Crystal & Symmetry & Theory & Formation energy [eV per atom] \\
\hline
C8H6CaO5 & P21/c & r2SCAN+rVV10 & -0.83 \\
OsV8 & I4/mmm & r2SCAN & -0.19 \\
Ag3Y2 & I4/mmm & r2SCAN & -0.30 \\
Ca2Rh3CuSb4 & P-4m2 & r2SCAN & -0.64 \\
MgZn2-type Tc2Tm & - & r2SCAN & -0.28 \\
Li4RbCsAs2 & Pmm2 & r2SCAN+rVV10 & -0.71 \\
RuBaO4Br & C2/m & r2SCAN & -1.53 \\
TlCoFe2Cl8 & P-1 & r2SCAN+U+rVV10 & -1.04 \\
TlPu2F8 & C2/m & r2SCAN & -3.69 \\
PuTl3Sb2S6 & P-1 & r2SCAN+rVV10 & -0.76 \\
RhLaSrO4 & I4mm & r2SCAN & -2.54 \\
Ca4SbS2 & Cmcm & r2SCAN+rVV10 & -1.80 \\